First-principles data

Q: What does PBE give for a sheet of MoS3 (-0.75% uniaxial strain along a shortest lattice vector)?
A: The uniaxial stress, positive in tension is -0.277 N/m.

Task: estimate the PBE0@PBE result for In3GaTe2S2 [P3m1] ((0001) biaxial strain, ε = -0.75%).
Answer: computed band gap 1.80 eV

Task: estimate the LDA result for cubic zirconium(III) nitride.
Answer: formation energy -2.20 eV/atom
Experiment gives it a formation enthalpy of -365.3 kJ/mol (fcc metal lattice, 298 K).

Q: What does PBE0@PBE give for a 2D sheet of PbSnO2?
A: The computed band gap is 4.06 eV.